DFT results

LAK on r2SCAN geometries run on a-InGaZnO4 at a low density of 5.53 g/cm³, In atom (bonded to 4 O; to 5 O without the defect; 2.19 Å from the defect) at an O vacancy (charge 0; the missing O was bonded to 1 In, 1 Ga and 2 Zn; nearest metals Ga at 1.6 Å, Zn at 1.8 Å, In at 2.2 Å, Zn at 2.6 Å and Ga at 3.5 Å) (remark: such values missed their lab check, which had only other elements; a learned potential made the glass) finished: ¹¹⁵In quadrupolar coupling constant C_Q = -170 MHz
HSE06 on r2SCAN geometries run on a-InGaZnO (In:Ga:Zn = 1:2:1), In atom (with a share of the trapped electrons; neighbours O at 2.07, 2.15, 2.41 and 2.58 Å; nearest metal Ga at 2.64 Å; 1.35 Å from the defect) at an O vacancy (charge 0; the missing O was bonded to 3 In and 1 Ga; nearest metals In at 1.3 Å, Ga at 2.0 Å, In at 2.4 Å, In at 2.5 Å and Zn at 3.1 Å) (remark: such values missed their lab check, which had only other elements; a learned potential made the glass) finished: ¹¹⁵In quadrupolar coupling constant C_Q = -379 MHz, quadrupolar asymmetry parameter ηQ = 0.76
r2SCAN with semicore states run on am-In2O3, In atom (bonded to 6 O at 2.11 to 2.31 Å) (the 3rd highest in coupling of 3 such), defect-free, quenched sample 3 (remark: such values missed their lab check, which had only other elements; a learned potential made the glass) finished: ¹¹⁵In quadrupolar coupling constant C_Q = -129 MHz
LAK on r2SCAN geometries run on a-InGaZnO (In:Ga:Zn = 1:1:2), In atom (bonded to 5 O; 3.43 Å from the defect) at an O vacancy (charge 0; the missing O was bonded to 1 In and 2 Zn; nearest metals In at 1.8 Å, Zn at 1.8 Å, Zn at 2.2 Å, Zn at 2.8 Å and In at 3.4 Å) (remark: such values missed their lab check, which had only other elements; a learned potential made the glass) finished: ¹¹⁵In quadrupolar coupling constant C_Q = 331 MHz
HSE06 on r2SCAN geometries run on a-InGaZnO (In:Ga:Zn = 2:1:1), In atom (bonded to 6 O; 2.74 Å from the defect) at interstitial H (charge +1; as a hydroxyl; nearest metals In at 2.5 Å, Ga at 2.7 Å, In at 2.7 Å, In at 2.8 Å and In at 3.1 Å) (remark: such values missed their lab check, which had only other elements; a learned potential made the glass) finished: ¹¹⁵In quadrupolar coupling constant C_Q = -240 MHz
r2SCAN run on amorphous In-Ga oxide (In:Ga = 1:1), In atom (neighbours O at 2.10, 2.16, 2.20, 2.22 and 2.57 Å; H at 1.91 Å; nearest metal In at 3.22 Å; 1.91 Å from the defect) at an O vacancy holding one H (charge +1; as H on metal; the missing O was bonded to 4 In; nearest metals In at 2.2 Å, In at 2.3 Å, In at 2.4 Å, In at 2.5 Å and In at 3.7 Å) (remark: such values missed their lab check, which had only other elements; a learned potential made the glass) finished: ¹¹⁵In quadrupolar coupling constant C_Q = 285 MHz, quadrupolar asymmetry parameter ηQ = 0.29
r2SCAN run on a-InGaZnO (In:Ga:Zn = 3:1:1), In atom (with a share of the trapped electrons; neighbours O at 2.14, 2.15, 2.31 and 2.33 Å; nearest metal In at 3.04 Å; 2.55 Å from the defect) at interstitial H (charge -1; as a hydroxyl; nearest metals In at 2.5 Å, In at 2.6 Å, In at 2.7 Å, Zn at 2.8 Å and In at 2.8 Å) (remark: such values missed their lab check, which had only other elements; a learned potential made the glass; metals trap two of the electrons, and in HSE06 such forms are almost never as stable as charge +1; includes a lasting rearrangement of the glass) finished: ¹¹⁵In quadrupolar coupling constant C_Q = -405 MHz, quadrupolar asymmetry parameter ηQ = 0.32
LAK on r2SCAN geometries run on amorphous In-Zn oxide (In:Zn = 1:3), In atom (bonded to 5 O and 1 H; to 6 O without the defect; 1.84 Å from the defect) at an O vacancy holding two H (charge 0; as two H on metals; the missing O was bonded to 2 In and 2 Zn; nearest metals Zn at 1.9 Å, Zn at 2.3 Å, In at 2.4 Å, In at 2.6 Å and Zn at 2.7 Å) (remark: such values missed their lab check, which had only other elements; a learned potential made the glass; includes a lasting rearrangement of the glass) finished: ¹¹⁵In quadrupolar coupling constant C_Q = 128 MHz
LAK on r2SCAN geometries run on a-InGaZnO (In:Ga:Zn = 3:1:2), In atom (bonded to 6 O; 3.60 Å from the defect) at interstitial H (charge -1; as H on metal; nearest metals Zn at 1.7 Å, Zn at 1.7 Å, In at 3.0 Å, In at 3.2 Å and Ga at 3.3 Å) (remark: such values missed their lab check, which had only other elements; a learned potential made the glass; the structure isn't a minimum in HSE06; usually not the lowest form at this charge; includes a lasting rearrangement of the glass) finished: ¹¹⁵In quadrupolar coupling constant C_Q = -110 MHz
r2SCAN with semicore states run on amorphous In-Ga-Zn oxide (In:Ga:Zn = 5:1:3), In atom (bonded to 6 O at 2.05 to 2.56 Å), defect-free, quenched sample 2 (remark: such values missed their lab check, which had only other elements; a learned potential made the glass) finished: ¹¹⁵In quadrupolar coupling constant C_Q = -213 MHz
r2SCAN run on a-InGaZnO (In:Ga:Zn = 1:1:4), In atom (bonded to 5 O; 3.62 Å from the defect) at interstitial H (charge -1; as a hydroxyl; nearest metals Zn at 2.3 Å, In at 2.6 Å, Ga at 2.7 Å, In at 2.8 Å and Ga at 2.8 Å) (remark: such values missed their lab check, which had only other elements; a learned potential made the glass; it may ionize in a larger cell; metals trap two of the electrons, and in HSE06 such forms are almost never as stable as charge +1) finished: ¹¹⁵In quadrupolar coupling constant C_Q = 230 MHz, quadrupolar asymmetry parameter ηQ = 0.13
LAK on r2SCAN geometries run on amorphous In-Ga-Zn oxide (In:Ga:Zn = 5:1:6), In atom (neighbours O at 2.12, 2.18, 2.24, 2.26 and 2.30 Å; H at 1.85 Å; nearest metal In at 3.09 Å; 1.85 Å from the defect) at an O vacancy holding one H (charge +1; as H on metal; the missing O was bonded to 3 In; nearest metals In at 2.1 Å, In at 2.3 Å, In at 2.6 Å, In at 2.9 Å and In at 3.3 Å) (remark: such values missed their lab check, which had only other elements; a learned potential made the glass) finished: ¹¹⁵In quadrupolar coupling constant C_Q = 196 MHz, quadrupolar asymmetry parameter ηQ = 0.22